DFT results

Crystal  Symmetry  System  Theory  Remark  Result
NO⁻ formation from gaseous Mo(CO)2(NO) by electron-induced ion-pair dissociation, leaving Mo(CO)2⁺  -  -  CCSD(T)//ωB97X-D3(BJ)  not checked against measurements; some of this molecule's thresholds have a large triples correction; spin-contaminated  minimum energy thermochemically required for the reaction at 0 K 9.65 eV
low-density non-crystalline InGaZnO4 (mass density 4.75 g/cm³)  -  Zn atom (bonded to 4 O; 3.70 Å from the defect) at an O vacancy holding two H (charge +2; as one H on metal and a hydroxyl; the missing O was bonded to 2 In and 1 Zn; nearest metals In at 2.0 Å, Zn at 2.5 Å, Zn at 2.8 Å, Zn at 3.7 Å and Ga at 4.0 Å)  r2SCAN  not checked against measurements; a learned potential made the glass; includes a lasting rearrangement of the glass; without the cell's charged background, about 0.2 eV higher per unit of positive charge; with the core hole its sign may differ  initial-state Zn 1s core-level binding energy shift relative to the Zn average in the defect-free film 0.17 eV; defect-induced initial-state shift in the Zn 1s binding energy of the same atom 0.09 eV
Li2BaMg2Ge2  R-3m  r2SCAN structure  PBEsol  -  average Fermi velocity 4.07 ×10⁵ m/s
reaction [Ag(H2O)5]⁺ + C5H7O2⁻ ⇌ [Ag(C5H7O2)(H2O)] + 4 H2O in aqueous solution  -  ligand, in any protonation state: acetylacetonate  r2SCAN-D4/SMD//B3LYP-D4 with no outer waters  the same calculation in ωB97M-V/SMD missed its lab check; the method's mean absolute error on like measurements is 8.8 log units; a structure keeps a stray imaginary mode  log K for binding at 25 °C 9.4
gas-phase dissociative ionization e⁻ + MgMe(NH2) → Mg(NH2) + CH3⁺ + 2 e⁻  -  -  ωB97M-V//ωB97X-D3(BJ)  not checked against measurements  minimum energy thermochemically required for the reaction at 0 K 12.60 eV
dissociative ionization of gas-phase LuBr3 by electron impact to give LuBr2⁺ + Br + 2e⁻  -  -  ωB97M-V//ωB97X-D3(BJ)  not checked against measurements  minimum energy thermochemically required for the reaction at 0 K 11.40 eV
oxidation of the Si–Si bond in the silicon cluster model SiF3-SiH3 by HO2⁻ in aqueous solution  -  3 further explicit waters, etchant at 1 mol/L, multistep oxidation  PBE0-D3(BJ)/SMD//B3LYP-D4  this method missed its lab check; the change with temperature is unreliable  log10 of the Eyring rate constant per bond (s⁻¹) at 80 °C and 1 M etchant 3.3
germanium–cadmium neutral-atom pair in isolation  -  lowest electronic state found, head-on collision, by centre-of-mass energy  scalar-relativistic ωB97M-V  not checked against measurements  r_min at 1 eV 2.061 Å; r_min at 3 eV 1.892 Å; r_min at 10 eV 1.642 Å; r_min at 30 eV 1.389 Å; r_min at 100 eV 1.120 Å; r_min at 300 eV 0.886 Å
gas-phase dissociation NiCl2(OMe2)⁺ → NiCl2⁺ + Me2O  -  -  ωB97M-V//ωB97X-D3(BJ)  not checked against measurements; a ground state's spin is unsure; spin-contaminated  ΔE of dissociation at 0 K 2.50 eV
CoCp(CO) adsorbed on Si-terminated CoSi2(111)  -  -  r2SCAN+rVV10//rev-vdW-DF2  the same calculation in rev-vdW-DF2 missed its lab check  E_f (vs. Co(s), CH4(g), H2O(g), H2(g)) 7.22 eV
disordered RuO2 layer on Ru(0001), with 3.8 OH per nm² (a model of ruthenium's native oxide)  -  reaction H2 → H* + H*, 1.57 nm² cell, gas at 10 Pa  transition-state theory on optB88-vdW//r2SCAN+rVV10  r2SCAN+rVV10 missed its lab check on barriers; its electronic state is in doubt; one patch of a glass that a learned potential made; with estimated vibrations  log10 k_fwd (k_fwd in s⁻¹, adsorbed reactant) at 250 °C 12.7
aqueous reaction Si(NH2)2(OH)-NH2 + HF + H3O⁺ (Si–N cleavage, silicon nitride cluster model)  -  3 further explicit waters, etchant at 1 mol/L, its parts already together, associative path  ωB97M-V/SMD//B3LYP-D4  this method missed its lab check; another path, with a much lower barrier, may be taken instead; ωB97M-V's Si-N barriers are far below those from measured etch rates  contribution of the gas-phase electronic energy to Δ‡G at T = 25 °C 32.4 kJ/mol; continuum solvation component of the Gibbs free energy barrier at 25 °C 40.9 kJ/mol; ZPE contribution to ΔG‡ at 25 °C -18.3 kJ/mol; thermal enthalpy component of the free energy barrier at 25 °C 4.6 kJ/mol; −TΔS contribution to ΔG‡ at 25 °C -11.7 kJ/mol